r²SCAN+rVV10 with HSE06 band edges run on ζ-Fe2N-type V₂C(110)/tetragonal Ca₂ZnN₂(001) interface (remark: this method failed a lab check: a barrier's change between two metals on one substrate) finished: electron barrier height = 0.83 eV, hole barrier height = 0.77 eV
r²SCAN with HSE06 band edges run on Ti₃Au in contact with diamond(111) (remark: this method failed its lab check) finished: electron barrier height = 3.88 eV, hole barrier height = 1.42 eV
HSE06 run on PtSi(110)/Si(111) junction with Co replacing Pt at the interface, 1.3×10¹⁴ per cm² (remark: an idealized interface; the same calculation in r2SCAN failed its lab check) finished: Schottky barrier height for electrons, φBn = 0.63 eV, p-type Schottky barrier height = 0.52 eV
r²SCAN with HSE06 band edges run on EuSi₂ in contact with GaSb(110) (remark: this method failed a lab check: a barrier's change between two contacts on one III–V crystal; this method failed a lab check: a barrier's change between two nitrides or other such compounds on Si or Ge) finished: electron barrier height = 0.39 eV, hole barrier height = 0.15 eV
r²SCAN with HSE06 band edges run on AuSn in contact with SiGe(001) (remark: this method failed its lab check) finished: electron barrier height = 0.79 eV, hole barrier height = 0.25 eV
r²SCAN+rVV10 with HSE06 band edges run on hexagonal Zr(0001)/orthorhombic As₂O₅(101) interface (remark: this method failed a lab check: a barrier's change between two metals on one substrate) finished: electron barrier height = 0.47 eV, hole barrier height = 3.32 eV
r²SCAN with hybrid band edges run on 1L WSe₂/amorphous SiO₂ interface (remark: a learned potential made the glass; this method failed its lab check) finished: conduction band offset Ec(SiO₂) − Ec(WSe₂) = 2.394 eV, valence band offset Ev(WSe₂) − Ev(SiO₂) = 5.673 eV
r²SCAN with HSE06 band edges run on LaIr5 on AlSb(001) (remark: this method failed its lab check) finished: electron barrier height = 0.86 eV, hole barrier height = 0.71 eV
r²SCAN with HSE06 band edges run on Yb3Si5 on Ga2AsSb(110) (remark: this method failed a lab check: a barrier's change between two contacts on one III–V crystal; this method failed a lab check: a barrier's change between two nitrides or other such compounds on Si or Ge) finished: electron barrier height = 0.04 eV, hole barrier height = 0.37 eV
r²SCAN+rVV10 with HSE06 band edges run on B1 NdSb(100)/orthorhombic AlInN₂(010) [wurtzite (10-10)] interface (remark: this method failed a lab check: a barrier's change between two metals on one substrate; 4f levels left out) finished: electron barrier height = 0.67 eV, hole barrier height = 1.85 eV
r²SCAN+rVV10 with HSE06 band edges run on hexagonal Cr₂AlC(0001)/rhombohedral ZnCO₃(10-14) interface (remark: this method failed a lab check: a barrier's change between two metals on one substrate) finished: electron barrier height = 2.54 eV, hole barrier height = 3.30 eV
r²SCAN with HSE06 band edges run on TaIr on 6H-SiC(000-1) (remark: this method failed its lab check) finished: electron barrier height = 0.74 eV, hole barrier height = 2.17 eV
r²SCAN with HSE06 band edges run on IrSn in contact with 4H-SiC(0001) (remark: this method failed its lab check) finished: electron barrier height = 2.17 eV, hole barrier height = 0.97 eV
r²SCAN with HSE06 band edges run on YPt₃ in contact with Si(001) (remark: this method failed its lab check) finished: electron barrier height = 0.72 eV, hole barrier height = 0.39 eV
r²SCAN+rVV10 with HSE06 band edges run on cubic CoAl(100)/monoclinic ZrS₃(001) interface (remark: this method failed a lab check: a barrier's change between two metals on one substrate) finished: electron barrier height = 0.25 eV, hole barrier height = 1.71 eV
r²SCAN+rVV10 with HSE06 band edges run on ZrSiO₄(101)–CuAu(101) interface finished: electron barrier height = 3.35 eV
r²SCAN+rVV10 with HSE06 band edges run on I4/mmm In(101) on Pnma GeS(100) (remark: this method failed a lab check: a barrier's change between two metals on one substrate) finished: electron barrier height = 0.64 eV, hole barrier height = 1.04 eV
r²SCAN+rVV10 with HSE06 band edges run on Cu(001) on MgSiN2(100) (β-NaFeO2 structure) finished: electron barrier height = 3.28 eV
r²SCAN with HSE06 band edges run on MoRh₃ in contact with β-Ga₂O₃(100) (remark: this method failed its lab check) finished: electron barrier height = 0.42 eV, hole barrier height = 3.77 eV
r²SCAN with HSE06 band edges run on TaC in contact with AlN(0001) (remark: this method failed its lab check) finished: electron barrier height = 1.85 eV, hole barrier height = 3.76 eV
r²SCAN with hybrid band edges run on GaN/amorphous Ca₀.₆Sc₀.₄O₁.₂ interface (remark: a learned potential made the glass; this method failed a lab check: barrier for electrons) finished: conduction band offset Ec(Ca₀.₆Sc₀.₄O₁.₂) − Ec(GaN) = 1.36 eV
r²SCAN+rVV10 with HSE06 band edges run on L12 ScRh₃(110)/rhombohedral SnSb₂Te₄(0001) interface (remark: this method failed a lab check: a barrier's change between two metals on one substrate) finished: electron barrier height = 0.01 eV, hole barrier height = 0.20 eV
r²SCAN with HSE06 band edges run on TaSi₂ in contact with Si(001), with As segregated at the interface (remark: this method failed its lab check) finished: electron barrier height = 0.54 eV, hole barrier height = 0.58 eV
HSE06 run on Si→S substitution at the NiSi(100)/Si(111) junction interface, 1.3×10¹⁴ per cm² (remark: an idealized interface; the same calculation in r2SCAN failed its lab check) finished: Schottky barrier height for electrons, φBn = 0.39 eV, p-type Schottky barrier height = 0.76 eV